Simulation summary

1. NaCaSb in Pnma: DFT (PBE) magnetic moment 0.00 μB per atom